Relaxed structures from a DFT study of interstitial C in Ga3AlAs4 (P-43m)

They can include metastable forms and reference structures, such as a clean host or a free molecule. Learned potentials proposed many of the starting structures, and made any amorphous part.

A periodic cell (Al6As24CGa18, atomic moments summing to 1.1 μB), relaxed in r2SCAN with forces of up to 0.16 eV/Å left:
49
Lattice="-5.6712 -5.6712 5.6712 -5.6712 5.6712 5.6712 -5.6712 0 -11.3425" pbc="T T T"
As -7.105 1.439 -7.101
Al -5.686 0.045 -5.677
Ga -8.557 2.806 -5.657
Ga -8.676 -2.561 -5.527
As -9.887 -4.265 -4.287
As -7.112 -1.283 -4.174
As -9.989 1.407 -4.238
As -4.257 1.42 -4.24
Ga -11.193 3.115 -3.002
Ga -11.328 -2.866 -2.875
Ga -5.675 -2.82 -2.882
Ga -14.131 -0.219 -2.775
Ga -2.837 -0.012 -2.845
Ga -8.548 0.063 -2.756
Ga -5.685 2.807 -2.801
As -9.882 -1.502 -1.437
As -4.271 -1.416 -1.432
C -12.805 0.373 -1.449
As -7.117 1.441 -1.369
As -9.849 4.399 -1.436
As -12.573 2.19 -1.233
Al -11.486 -0.226 -0.138
Ga -8.478 -2.875 0.006
Al -5.703 -0.016 -0.01
Ga -8.569 2.85 -0.007
As -1.452 -1.323 1.334
As -10.067 1.368 1.282
As -7.101 -1.424 1.412
As -4.286 1.417 1.383
As -7.12 4.25 1.402
As -12.792 -1.496 1.462
Ga -5.663 -2.831 2.82
Ga -8.602 0 2.761
Ga -2.854 0.045 2.818
Ga -14.07 0.072 2.831
Ga -5.744 2.792 2.804
As -7.087 -4.25 4.204
As -9.943 -1.42 4.248
As -4.338 -1.304 4.232
As -7.196 1.418 4.209
As -12.674 1.442 4.276
As -4.341 4.159 4.251
Al -5.66 -5.636 5.601
Ga -8.525 -2.874 5.614
Al -11.297 0 5.718
Al -5.785 0.047 5.657
Ga -8.548 2.83 5.676
As -7.092 -1.501 7.018
As -9.845 1.375 7.185

A periodic cell (Al6As24CGa18), relaxed in r2SCAN with forces of up to 0.27 eV/Å left:
49
Lattice="-5.6712 -5.6712 5.6712 -5.6712 5.6712 5.6712 -5.6712 0 -11.3425" pbc="T T T"
As -7.109 1.433 -7.097
Al -5.705 0.034 -5.661
Ga -8.568 2.803 -5.657
Ga -8.607 -2.612 -5.457
As -9.884 -4.287 -4.266
As -10.022 1.426 -4.252
As -4.271 1.416 -4.236
As -7.128 -1.264 -4.12
Ga -11.347 3.143 -3.11
Ga -11.326 -2.874 -2.863
Ga -5.695 -2.828 -2.858
Ga -2.836 -0.019 -2.862
Ga -14.01 -0.181 -2.837
Ga -5.69 2.771 -2.765
Ga -8.599 0.1 -2.736
As -7.057 -4.224 -1.38
As -9.97 -1.44 -1.408
As -4.274 -1.418 -1.443
C -12.876 0.445 -1.361
As -9.931 4.34 -1.44
As -7.138 1.429 -1.333
As -12.36 2.201 -1.168
Ga -8.531 -2.837 0.013
Al -11.6 -0.208 -0.027
Al -5.703 -0.027 -0.002
Ga -8.608 2.842 0.005
As -1.48 -1.239 1.211
As -10.082 1.353 1.328
As -7.1 -1.424 1.416
As -4.283 1.422 1.377
As -7.126 4.247 1.386
As -12.828 -1.551 1.531
Ga -5.637 -2.848 2.778
Ga -8.581 0.008 2.781
Ga -2.838 0.049 2.795
Ga -5.712 2.828 2.789
Ga -14.115 0.022 2.877
As -7.08 -4.236 4.156
As -9.944 -1.42 4.248
As -4.239 -1.395 4.21
As -7.123 1.409 4.2
As -4.266 4.206 4.21
Ga -8.518 -2.882 5.596
Al -5.707 -0.002 5.619
Ga -8.53 2.822 5.63
Al -11.304 0.008 5.709
As -7.043 -1.529 6.973
As -9.805 1.368 7.147
Al -11.296 0.071 11.206

A periodic cell (Al6As24CGa18, charge -1, atomic moments summing to 0.5 μB), relaxed in r2SCAN with forces of up to 0.24 eV/Å left:
49
Lattice="-5.6712 -5.6712 5.6712 -5.6712 5.6712 5.6712 -5.6712 0 -11.3425" pbc="T T T"
As -7.105 1.444 -7.107
Al -5.694 0.038 -5.675
Ga -8.566 2.813 -5.655
Ga -8.596 -2.592 -5.643
As -9.869 -4.237 -4.327
As -7.138 -1.276 -4.178
As -10.01 1.441 -4.224
As -4.264 1.427 -4.242
Ga -11.328 3.096 -2.968
Ga -11.315 -2.866 -2.89
Ga -2.843 -0.008 -2.851
Ga -14.101 -0.182 -2.769
Ga -8.564 0.076 -2.763
Ga -5.694 2.798 -2.781
As -9.881 4.402 -1.464
As -9.889 -1.498 -1.434
As -4.285 -1.417 -1.447
C -12.825 0.342 -1.422
As -7.133 1.438 -1.351
As -12.339 2.145 -1.032
Al -11.511 -0.229 -0.132
Ga -8.478 -2.868 0
Al -5.707 -0.017 -0.007
Ga -8.617 2.851 -0.014
As -1.466 -1.295 1.298
As -10.053 1.327 1.31
As -7.101 -1.422 1.42
As -4.295 1.427 1.382
As -7.138 4.243 1.395
As -12.792 -1.508 1.481
Ga -5.655 -2.828 2.805
Ga -8.581 0.013 2.786
Ga -2.858 0.05 2.806
Ga -14.095 0.072 2.82
Ga -11.358 2.847 2.763
Ga -5.761 2.795 2.811
As -7.079 -4.248 4.187
As -4.336 -1.3 4.217
As -7.181 1.404 4.237
As -4.337 4.165 4.229
As -9.935 -1.424 4.253
As -12.68 1.437 4.269
Ga -8.518 -2.876 5.612
Al -11.3 -0.004 5.717
Al -5.755 0.04 5.674
Ga -8.554 2.84 5.659
As -7.091 -1.501 7.012
As -9.84 1.378 7.169
Al -11.316 0.041 11.26

A periodic cell (Al6As24CGa18, charge +2), relaxed in r2SCAN:
49
Lattice="-5.6712 -5.6712 5.6712 -5.6712 5.6712 5.6712 -5.6712 0 -11.3425" pbc="T T T"
C -5.715 -0.038 -10.325
As -6.951 -1.317 -9.687
Ga -8.617 0.049 -8.349
As -7.204 1.413 -6.946
Ga -8.697 -3.028 -5.609
Al -5.81 -0.086 -5.605
Ga -8.596 2.867 -5.539
As -4.374 1.397 -4.3
As -7.23 -1.553 -4.219
As -10.008 1.399 -4.196
As -10.126 -4.471 -3.959
Ga -2.939 -0.053 -2.987
Ga -8.558 -0.044 -2.822
Ga -5.699 2.809 -2.805
Ga -11.5 -2.817 -2.651
Ga -11.31 2.737 -2.622
As -4.247 -1.435 -1.467
As -7.106 -4.251 -1.355
As -9.979 -1.427 -1.379
As -12.837 1.334 -1.351
As -7.126 1.382 -1.435
As -9.962 4.19 -1.254
Al -5.692 -0.042 -0.076
Ga -8.569 -2.859 0.019
Al -11.38 -0.034 0.072
Ga -8.489 2.753 0.06
As -7.137 -1.384 1.354
As -4.241 1.31 1.356
As -7.058 4.237 1.385
As -12.814 -1.414 1.498
As -9.94 1.372 1.457
Ga -5.665 -2.775 2.682
Ga -5.676 2.735 2.727
Ga -11.372 2.779 2.845
Ga -8.519 -0.028 2.865
Ga -14.158 -0.128 3.063
As -7.263 -4.125 3.956
As -7.061 1.407 4.24
As -4.317 -1.505 4.28
As -9.936 -1.444 4.268
Ga -8.374 2.953 5.618
Ga -8.53 -2.878 5.666
Al -11.302 0.016 5.668
Al -5.684 -0.013 5.673
As -7.059 -1.499 7.046
As -9.83 1.49 7.023
Ga -8.442 0.008 8.389
As -9.799 -1.558 9.709
Al -11.4 -0.002 10.474

A periodic cell (Al6As24CGa18, charge +2), relaxed in r2SCAN with forces of up to 0.22 eV/Å left:
49
Lattice="-5.6712 -5.6712 5.6712 -5.6712 5.6712 5.6712 -5.6712 0 -11.3425" pbc="T T T"
As -7.176 1.432 -7.061
Ga -8.724 2.743 -5.719
Ga -8.556 -2.847 -5.646
Al -5.802 0.047 -5.602
As -10.002 -4.236 -4.235
As -12.74 -1.407 -4.191
As -7.169 -1.409 -4.198
As -10.081 1.394 -4.241
Ga -5.679 -2.815 -2.859
Ga -8.733 -0.072 -2.881
Ga -2.695 -0.096 -2.85
C -6.709 2.839 -2.851
Ga -11.396 -2.844 -2.776
Ga -11.458 2.791 -2.776
As -7.333 1.567 -1.594
As -4.24 -1.399 -1.476
As -10.106 4.275 -1.36
As -9.983 -1.473 -1.327
As -12.818 1.336 -1.313
Al -5.63 0.139 -0.168
Ga -8.367 -2.811 -0.084
Al -0.04 -0.008 0.01
Ga -8.699 2.901 0.048
Al -11.424 -0.132 0.146
As -9.672 -4.403 1.263
As -7.007 -1.331 1.298
As -7.046 4.162 1.336
As -1.457 -1.432 1.435
As -9.97 1.366 1.439
As -4.231 1.426 1.375
As -13.061 -1.57 1.585
Ga -10.474 -2.858 2.833
Ga -5.632 -2.802 2.77
Ga -2.876 -0.021 2.828
Ga -8.369 0.077 2.765
Ga -5.636 2.817 2.798
Ga -14.391 0.052 2.946
As -7.042 -4.243 4.204
As -12.725 1.365 4.179
As -7.053 1.472 4.244
As -4.305 4.282 4.235
As -4.272 -1.422 4.261
As -9.636 -1.291 4.356
Al -11.337 -0.032 5.63
Al -5.738 -0.036 5.644
Ga -8.376 -2.875 5.734
Ga -8.531 2.848 5.657
As -9.931 1.4 7.05
Ga -8.537 0 8.513

A periodic cell (Al6As24CGa18, charge +1, atomic moments summing to 0.5 μB), relaxed in r2SCAN with forces of up to 0.35 eV/Å left:
49
Lattice="-5.6712 -5.6712 5.6712 -5.6712 5.6712 5.6712 -5.6712 0 -11.3425" pbc="T T T"
Al -5.746 0.006 -11.245
As -7.144 1.423 -7.078
As -10.047 4.099 -6.842
Al -5.684 0 -5.698
Ga -8.556 -2.746 -5.528
Ga -8.526 2.716 -5.526
As -4.25 1.399 -4.298
As -10.053 -4.159 -4.199
As -7.078 -1.362 -4.198
As -9.963 1.306 -4.175
Ga -2.819 -0.015 -2.91
Ga -5.692 2.785 -2.882
Ga -11.522 -2.688 -2.805
Ga -11.367 2.795 -2.832
Ga -8.509 -0.026 -2.742
Ga -14.153 -0.025 -1.988
As -4.232 -1.396 -1.477
As -9.97 -1.416 -1.37
As -7.075 1.409 -1.399
As -9.95 4.233 -1.425
As -12.643 1.547 -1.112
Ga -8.503 -2.866 -0.027
Al -5.645 -0.025 -0.018
Ga -8.494 2.832 -0.019
Al -11.281 -0.023 0.147
As -7.052 4.276 1.341
As -6.993 -1.52 1.381
As -4.207 1.408 1.358
As -1.463 -1.458 1.453
As -12.812 -1.427 1.454
As -9.832 1.407 1.461
Ga -5.514 -3.003 2.745
Ga -5.603 2.875 2.72
Ga -8.397 -0.058 2.798
Ga -14.263 0.027 2.832
Ga -2.858 -0.007 2.835
Ga -11.314 2.825 2.809
As -9.905 -1.467 4.126
As -6.993 1.444 4.136
As -7.025 -4.323 4.174
As -4.232 -1.481 4.212
As -12.782 1.426 4.181
Ga -8.523 -2.919 5.496
Al -11.368 -0.068 5.481
Al -5.613 0.027 5.549
Ga -8.41 2.885 5.506
As -7.248 -1.292 6.824
As -9.771 1.283 6.762
C -8.521 0.01 7.452

A periodic cell (Al6As24CGa18, charge -2), relaxed in r2SCAN with forces of up to 0.29 eV/Å left:
49
Lattice="-5.6712 -5.6712 5.6712 -5.6712 5.6712 5.6712 -5.6712 0 -11.3425" pbc="T T T"
Ga -8.446 -0.017 -8.523
As -9.913 -1.395 -7.068
As -7.156 1.493 -7.044
Ga -8.603 3.127 -5.774
Al -5.702 0.066 -5.65
Ga -8.482 -2.802 -5.642
Al -11.375 -0.026 -5.609
As -9.922 1.502 -4.332
As -12.66 4.308 -4.349
As -9.878 -4.2 -4.192
As -7.076 -1.39 -4.224
As -12.814 -1.392 -4.124
Ga -8.55 0.039 -2.877
Ga -11.341 2.89 -2.893
Ga -11.345 -2.838 -2.801
Ga -2.749 -0.034 -2.793
Ga -5.694 2.814 -2.792
Ga -14.143 -0.07 -2.458
As -9.997 4.34 -1.481
As -9.945 -1.383 -1.404
As -4.241 -1.445 -1.425
As -7.142 1.394 -1.411
As -12.654 1.529 -1.365
C -15.117 -0.987 -0.959
Al -16.665 -0.1 -0.079
Ga -8.697 2.802 -0.119
Ga -8.519 -2.822 0.011
Al -5.695 -0.065 -0.03
Al -11.363 0.011 0.049
As -4.239 1.299 1.343
As -7.292 4.123 1.272
As -9.907 -4.247 1.465
As -12.751 -1.417 1.479
As -7.098 -1.435 1.451
As -9.951 1.384 1.451
Ga -5.961 2.45 2.612
Ga -5.663 -2.853 2.875
Ga -8.594 -0.103 2.884
Ga -14.113 0.063 2.889
Ga -11.349 2.815 2.869
As -5.257 4.504 3.331
As -9.998 -1.454 4.345
As -7.21 1.268 4.309
As -7.016 -4.262 4.358
As -12.692 1.404 4.375
Ga -8.486 -2.818 5.707
Ga -8.508 2.846 5.723
Al -11.308 -0.066 5.9
As -9.822 1.397 7.227

A periodic cell (Al6As24CGa18, charge +2), relaxed in r2SCAN with forces of up to 0.16 eV/Å left:
49
Lattice="-5.6712 -5.6712 5.6712 -5.6712 5.6712 5.6712 -5.6712 0 -11.3425" pbc="T T T"
Ga -8.426 0.098 -8.544
As -9.77 4.016 -7.222
As -9.893 -1.259 -7.117
As -6.954 1.396 -7.096
Ga -8.43 -2.623 -5.759
C -11.338 -4.646 -5.656
Al -11.341 0.076 -5.663
Al -5.559 0.013 -5.613
Ga -8.403 2.728 -5.646
As -10.07 -3.99 -4.411
As -12.786 -1.262 -4.211
As -7.057 -1.346 -4.225
As -9.903 1.415 -4.22
Ga -5.67 -2.822 -2.853
Ga -11.418 -2.639 -2.764
Ga -8.483 0.031 -2.794
Ga -2.698 -0.005 -2.687
Ga -11.319 2.741 -2.726
As -7.176 -4.244 -1.517
As -9.897 -1.375 -1.371
As -4.24 -1.431 -1.407
As -7.069 1.449 -1.394
As -9.92 4.259 -1.423
As -12.804 1.402 -1.323
Ga -8.503 -2.858 0.008
Al -11.35 -0.004 0.05
Al -5.655 -0.003 -0.036
Ga -8.505 2.85 0.006
As -4.199 1.401 1.336
As -12.763 -1.433 1.42
As -7.105 -1.377 1.385
As -9.938 1.446 1.408
As -7.083 4.253 1.436
As -9.825 -4.248 1.532
Ga -14.299 -0.004 2.701
Ga -5.681 2.744 2.742
Ga -5.583 -2.64 2.776
Ga -8.521 0.031 2.803
Ga -11.332 -2.825 2.864
As -9.949 -1.342 4.237
As -7.101 1.416 4.232
As -6.933 -3.99 4.431
Al -11.45 0.012 5.627
Ga -8.609 2.724 5.653
Al -5.679 4.796 5.678
Ga -8.576 -2.624 5.77
As -10.054 1.397 7.104
As -7.242 3.998 7.24
Ga -8.577 0.103 8.55

A periodic cell (Al6As24CGa18, charge +1, atomic moments summing to 0.5 μB), relaxed in r2SCAN with forces of up to 0.12 eV/Å left:
49
Lattice="-5.6712 -5.6712 5.6712 -5.6712 5.6712 5.6712 -5.6712 0 -11.3425" pbc="T T T"
Ga -8.431 0.076 -8.537
As -9.788 4.005 -7.213
As -9.88 -1.289 -7.119
As -6.96 1.393 -7.091
C -11.336 -4.608 -5.658
Ga -8.438 -2.659 -5.717
Al -11.339 0.039 -5.664
Ga -8.41 2.716 -5.656
Al -5.554 0.016 -5.616
As -10.06 -3.949 -4.391
As -12.795 -1.288 -4.207
As -7.041 -1.34 -4.228
As -9.905 1.404 -4.224
As -12.897 3.997 -4.115
Ga -5.667 -2.814 -2.842
Ga -11.393 -2.671 -2.769
Ga -8.484 0.022 -2.794
Ga -2.682 0.025 -2.676
Ga -11.328 2.729 -2.734
As -7.179 -4.236 -1.505
As -9.914 -1.362 -1.361
As -4.223 -1.427 -1.402
As -7.066 1.446 -1.399
As -9.92 4.257 -1.435
As -12.809 1.402 -1.329
Ga -8.502 -2.826 0.008
Al -5.646 0.002 -0.036
Ga -8.504 2.853 0.004
Al -11.364 0.002 0.051
As -4.197 1.401 1.34
As -12.784 -1.429 1.417
As -7.092 -1.364 1.381
As -9.942 1.448 1.41
As -7.083 4.255 1.442
As -9.822 -4.239 1.522
Ga -14.32 0.032 2.688
Ga -5.675 2.731 2.743
Ga -5.609 -2.671 2.785
Ga -8.521 0.027 2.805
Ga -11.338 -2.815 2.854
As -9.96 -1.34 4.238
As -7.097 1.406 4.237
As -6.939 -3.952 4.41
Al -11.448 0.014 5.628
Ga -8.564 -2.658 5.731
Ga -8.6 2.714 5.665
Al -5.678 4.861 5.674
As -10.049 1.394 7.103
Ga -8.578 0.077 8.548

A periodic cell (Al12As48CGa36, charge +2), relaxed in r2SCAN:
97
Lattice="5.6712 11.3425 5.6712 5.6712 5.6712 -11.3425 -5.6712 11.3425 -5.6712" pbc="T T T"
As 1.431 18.454 -14.614
As 4.242 12.747 -12.755
As 1.376 15.537 -12.687
As 4.319 18.464 -12.679
Ga 2.858 14.123 -11.275
Al 0.002 17.033 -11.284
Al 5.715 16.983 -11.271
Ga 2.828 19.846 -11.266
As 4.188 9.984 -9.953
As 1.371 12.748 -9.911
As 7.082 12.775 -9.916
As -1.432 15.593 -9.926
As 4.253 15.584 -9.894
As 1.412 18.432 -9.882
As 4.264 21.282 -9.909
Ga 5.661 25.519 -8.553
Ga 2.793 11.381 -8.469
Ga -0.006 14.202 -8.5
Ga 5.682 14.179 -8.474
Ga 2.832 16.998 -8.478
Ga 5.665 19.845 -8.496
Ga 2.832 22.693 -8.497
Ga 5.333 8.855 -8.177
As 1.389 9.92 -7.085
As -1.411 12.717 -7.131
As 4.25 12.77 -7.069
As 1.4 15.593 -7.066
As 7.097 15.611 -7.075
As 4.248 18.426 -7.089
As 1.412 21.28 -7.082
As 7.086 21.277 -7.098
As 4.256 24.124 -7.103
As 4.178 7.066 -7.018
As 7.118 10.008 -6.997
Al -5.575 11.439 -5.817
Ga -2.924 14.103 -5.822
Al 0.012 11.364 -5.666
Ga 2.833 14.19 -5.656
Ga 8.556 14.23 -5.672
Al 5.661 17.014 -5.675
Ga 2.809 19.827 -5.686
Ga 8.469 19.836 -5.68
Al 5.657 22.683 -5.699
Ga 2.781 8.553 -5.601
Al 5.657 11.42 -5.592
Al -0.052 16.967 -5.649
C -4.271 12.754 -5.031
As -1.374 9.869 -4.288
As -1.519 15.504 -4.28
As 4.254 15.606 -4.251
As 10.027 15.696 -4.301
As 1.389 18.404 -4.265
As 7.071 18.433 -4.259
As 4.25 21.251 -4.3
As 1.404 7.062 -4.24
As 4.258 9.942 -4.224
As 1.425 12.754 -4.248
As 7.131 12.818 -4.233
Ga 0.004 14.182 -2.871
Ga 8.504 17.008 -2.886
Ga -0.012 19.832 -2.857
Ga 5.65 19.853 -2.853
Ga 2.841 22.661 -2.894
Ga 2.853 5.678 -2.828
Ga 0.029 8.476 -2.804
Ga 5.662 8.515 -2.801
Ga 2.835 11.352 -2.81
Ga 5.669 14.198 -2.828
Ga 2.82 17.011 -2.847
Ga -2.506 11.01 -2.514
As 1.361 4.276 -1.46
As 1.446 21.244 -1.464
As 4.25 7.081 -1.396
As 1.419 9.926 -1.399
As 4.258 12.769 -1.416
As 1.396 15.595 -1.433
As 7.103 15.615 -1.43
As -1.419 18.432 -1.42
As 4.245 18.433 -1.437
Al 0.013 5.695 0.01
Ga 2.843 8.51 0.013
Al 5.666 11.351 -0.001
Ga 2.822 14.18 -0.026
Ga 8.496 14.179 -0.014
Al -0.009 17.008 -0.015
Al 5.666 17.024 -0.031
Ga 2.811 19.817 -0.017
As 4.257 9.934 1.416
As 1.432 12.777 1.432
As 7.083 12.767 1.405
As 4.238 15.618 1.369
As 1.409 18.417 1.409
Ga 2.841 5.686 2.811
Ga 2.834 11.335 2.834
Ga 5.638 14.198 2.777
Ga 2.833 17.004 2.82
As 4.233 12.805 4.219

A periodic cell (Al12As48CGa36, atomic moments summing to 1.1 μB), relaxed in r2SCAN:
97
Lattice="5.6712 11.3425 5.6712 5.6712 5.6712 -11.3425 -5.6712 11.3425 -5.6712" pbc="T T T"
As 1.406 18.372 -15.585
Ga 0.032 14.195 -14.174
As 1.436 15.602 -12.74
As 4.231 18.436 -12.743
Ga 2.837 8.528 -11.313
Ga 2.835 14.159 -11.332
Al -0.006 17.009 -11.338
Al 5.633 17.061 -11.319
Ga 2.819 19.861 -11.348
As -1.386 15.513 -9.982
As 4.275 9.929 -9.907
As 1.43 12.701 -9.935
As 4.243 15.605 -9.932
As 1.41 18.434 -9.917
As 7.082 18.461 -9.92
As 4.258 21.275 -9.947
Ga 2.837 5.672 -8.503
Ga 5.683 8.485 -8.507
Ga 2.842 11.315 -8.486
Ga 0.026 14.126 -8.533
Ga 5.666 14.189 -8.522
Ga 2.835 17.011 -8.49
Ga 5.661 19.866 -8.505
Ga 2.905 22.751 -8.54
Ga 8.473 17.082 -8.439
As 4.257 7.083 -7.082
As 1.417 9.902 -7.065
As 7.08 9.936 -7.098
As -1.414 12.748 -7.084
As 4.265 12.768 -7.111
As 1.464 15.52 -7.115
As 7.069 15.602 -7.083
C -1.444 17.373 -7.11
As 4.247 18.44 -7.087
As 7.092 21.264 -7.087
As 1.507 21.39 -7.095
As 4.3 24.112 -7.101
As 9.912 18.443 -7.041
Al -0.126 16.793 -5.795
Al 0.003 11.334 -5.666
Al 5.691 11.391 -5.709
Ga 2.869 14.159 -5.668
Ga 8.509 14.194 -5.677
Al 5.664 17.023 -5.668
Ga 2.794 19.833 -5.679
Al 5.661 22.653 -5.675
Ga 2.839 25.488 -5.705
Al 0.036 5.685 -5.635
Ga 2.835 8.473 -5.642
Ga -2.86 14.128 -5.645
As 1.295 18.371 -4.371
As -1.398 9.903 -4.253
As 4.235 10.012 -4.326
As 1.412 12.769 -4.26
As 7.093 12.787 -4.257
As 4.246 15.612 -4.255
As 4.235 21.241 -4.254
As 1.51 7.025 -4.154
As -1.446 15.523 -4.205
As 9.928 15.592 -4.245
As 7.086 18.434 -4.248
Ga 5.833 8.767 -2.988
Ga 2.785 17.037 -2.88
Ga -0.011 19.835 -2.875
Ga 2.909 5.444 -2.762
Ga -2.836 5.672 -2.835
Ga 0.025 8.478 -2.834
Ga -2.816 11.319 -2.827
Ga 2.834 11.379 -2.836
Ga -0.002 14.153 -2.806
Ga 5.669 14.203 -2.835
Ga -2.823 17.014 -2.836
Ga 5.663 19.841 -2.826
Ga 2.839 22.677 -2.834
As 1.359 4.168 -1.388
As -1.412 7.085 -1.414
As 1.346 10.013 -1.433
As 4.254 12.783 -1.417
As 1.411 15.605 -1.427
As 7.092 15.602 -1.408
As -1.416 18.439 -1.421
As 4.251 18.411 -1.417
As 1.414 21.246 -1.438
As 4.428 7.853 -1.244
Al 0.004 5.665 -0.009
Al 5.673 11.378 0
Ga 2.835 14.205 -0.001
Al 0.005 17.021 -0.01
Ga 2.844 19.844 -0.011
Al -0.006 22.653 -0.008
Ga 2.686 8.768 0.162
As 1.423 7.092 1.407
As 7.093 12.762 1.422
As 4.262 15.603 1.423
As 1.423 18.434 1.412
As 4.249 10.05 1.505
Ga 5.636 14.144 2.838

A periodic cell (Al12As48CGa36, charge -2), relaxed in r2SCAN with forces of up to 0.10 eV/Å left:
97
Lattice="5.6712 11.3425 5.6712 5.6712 5.6712 -11.3425 -5.6712 11.3425 -5.6712" pbc="T T T"
As 1.421 18.415 -15.587
Ga 0.046 14.223 -14.169
As 1.443 15.635 -12.737
As 4.232 18.46 -12.719
Ga 2.845 8.56 -11.299
Al 0 11.34 -11.336
Ga 2.841 14.184 -11.329
Al -0.004 17.03 -11.319
Al 5.634 17.073 -11.322
Ga 2.804 19.878 -11.331
As -1.412 15.559 -9.979
As 4.282 9.973 -9.906
As 1.425 12.742 -9.919
As 4.253 15.627 -9.928
As 1.379 18.48 -9.9
As 7.086 18.467 -9.913
As 4.262 21.299 -9.948
Ga 5.704 14.19 -8.562
Ga 2.849 5.694 -8.498
Ga -0.008 8.529 -8.492
Ga 5.688 8.522 -8.506
Ga -2.828 11.366 -8.502
Ga 2.855 11.358 -8.482
Ga 0.023 14.205 -8.523
Ga 2.816 17.038 -8.503
Ga 5.662 19.882 -8.508
Ga 2.908 22.763 -8.526
Ga 8.482 17.092 -8.429
As 4.266 7.115 -7.078
As 1.42 9.942 -7.074
As 7.095 9.966 -7.1
As -1.41 12.791 -7.085
As 4.299 12.797 -7.122
As 1.473 15.568 -7.091
As 7.065 15.619 -7.087
As 4.243 18.46 -7.088
As 7.095 21.287 -7.084
As 1.497 21.406 -7.118
As 4.319 24.129 -7.111
C -1.526 17.343 -7.025
As 9.898 18.455 -7.022
Al -0.18 16.837 -5.828
Ga -2.812 8.535 -5.683
Al -5.663 11.34 -5.673
Al 0.012 11.382 -5.67
Al 5.695 11.408 -5.716
Ga 2.889 14.193 -5.69
Ga 8.51 14.207 -5.688
Al 5.658 17.036 -5.668
Ga 2.761 19.849 -5.68
Ga 2.871 25.503 -5.701
Al 0.069 5.708 -5.605
Ga 2.833 8.516 -5.647
Ga -2.849 14.198 -5.649
As -1.393 9.948 -4.257
As 4.233 10.05 -4.346
As 1.425 12.812 -4.263
As 7.103 12.8 -4.258
As 9.934 15.609 -4.253
As 1.324 18.346 -4.348
As 4.231 21.263 -4.26
As -1.41 15.539 -4.186
As 4.26 15.626 -4.236
As 7.087 18.453 -4.246
As 1.526 7.069 -4.149
Ga 5.703 8.749 -2.919
Ga 2.827 11.401 -2.855
Ga 2.819 17.083 -2.851
Ga -0.006 19.851 -2.912
Ga -2.818 5.695 -2.83
Ga 0.029 8.517 -2.845
Ga -2.811 11.358 -2.823
Ga -0.003 14.173 -2.783
Ga 5.68 14.216 -2.829
Ga 2.942 5.54 -2.707
As 1.356 4.185 -1.422
As -1.396 7.112 -1.408
As 1.335 10.052 -1.448
As 4.258 12.788 -1.414
As 1.436 15.621 -1.415
As 7.107 15.617 -1.401
As 4.293 18.428 -1.381
As -1.411 18.457 -1.434
As 1.413 21.262 -1.443
As 4.666 7.783 -1.031
Al 0.045 5.682 -0.018
Ga 2.796 8.777 0.015
Al 5.687 11.379 0.005
Ga 2.843 14.214 0.006
Al 0.013 17.04 -0.016
As 1.478 7.141 1.343
As 7.096 12.784 1.413
As 4.275 15.612 1.43
As 1.434 18.457 1.412
As 4.239 10.083 1.507
Ga 2.853 5.695 2.796
Ga 5.637 14.141 2.86

A periodic cell (Al12As48CGa36, charge -1, atomic moments summing to 0.5 μB), relaxed in r2SCAN with forces of up to 0.10 eV/Å left:
97
Lattice="5.6712 11.3425 5.6712 5.6712 5.6712 -11.3425 -5.6712 11.3425 -5.6712" pbc="T T T"
As 1.42 18.4 -15.58
Ga 0.04 14.207 -14.167
As 1.439 15.624 -12.737
As 4.239 18.46 -12.735
Ga 2.843 8.545 -11.306
Ga 2.843 14.181 -11.33
Al -0.003 17.026 -11.325
Al 5.641 17.068 -11.327
Ga 2.813 19.871 -11.332
As -1.394 15.532 -9.984
As 4.279 9.956 -9.906
As 1.437 12.73 -9.925
As 4.249 15.629 -9.928
As 1.383 18.473 -9.899
As 7.089 18.457 -9.911
As 4.263 21.286 -9.938
Ga 2.846 5.684 -8.499
Ga -0.004 8.522 -8.49
Ga 5.689 8.513 -8.503
Ga -2.827 11.348 -8.5
Ga 2.855 11.346 -8.481
Ga 0.031 14.168 -8.524
Ga 5.685 14.205 -8.536
Ga 2.825 17.041 -8.496
Ga 5.668 19.872 -8.501
Ga 2.901 22.752 -8.526
Ga 8.492 17.084 -8.436
As 4.265 7.104 -7.082
As 1.42 9.934 -7.069
As 7.09 9.957 -7.091
As -1.412 12.775 -7.086
As 4.28 12.797 -7.11
As 1.473 15.553 -7.105
As 7.078 15.617 -7.081
C -1.458 17.333 -7.105
As 4.248 18.456 -7.08
As 7.097 21.28 -7.081
As 1.496 21.388 -7.11
As 4.312 24.116 -7.101
As 9.916 18.453 -7.029
Al -0.132 16.831 -5.795
Ga -2.812 8.521 -5.676
Ga 2.834 8.502 -5.654
Al 0.009 11.37 -5.666
Al 5.686 11.401 -5.708
Ga 2.881 14.192 -5.669
Ga 8.513 14.203 -5.674
Al 5.667 17.033 -5.664
Ga 2.767 19.834 -5.67
Al 5.672 22.67 -5.661
Ga 2.856 25.495 -5.704
Al 0.066 5.701 -5.606
Ga -2.848 14.167 -5.642
As -1.39 9.933 -4.254
As 4.224 10.033 -4.334
As 1.418 12.803 -4.256
As 7.1 12.788 -4.258
As 1.346 18.331 -4.32
As 4.233 21.251 -4.258
As -1.433 15.547 -4.191
As 4.268 15.622 -4.234
As 9.938 15.605 -4.245
As 7.089 18.448 -4.242
As 1.523 7.063 -4.15
Ga 5.715 8.745 -2.928
Ga 0.006 19.837 -2.895
Ga 2.921 5.499 -2.757
Ga -2.823 5.685 -2.83
Ga 0.025 8.502 -2.835
Ga -2.807 11.341 -2.821
Ga 2.829 11.395 -2.841
Ga 0.006 14.188 -2.79
Ga 5.683 14.205 -2.828
Ga 2.838 17.067 -2.835
As 1.366 4.186 -1.399
As -1.403 7.101 -1.405
As 1.349 10.024 -1.44
As 4.266 12.782 -1.408
As 1.441 15.619 -1.405
As 7.102 15.613 -1.4
As 4.298 18.426 -1.377
As -1.406 18.456 -1.418
As 1.419 21.253 -1.433
As 4.684 7.79 -1.004
Al 0.028 5.681 -0.005
Al 5.686 11.371 0.011
Ga 2.845 14.201 0.011
Al 0.011 17.029 -0.006
Al 0.01 22.672 0.001
Ga 2.767 8.74 0.051
As 1.452 7.131 1.383
As 7.1 12.777 1.424
As 4.274 15.61 1.428
As 1.432 18.447 1.415
As 4.242 10.051 1.502
Ga 2.851 5.698 2.83
Ga 5.645 14.15 2.853
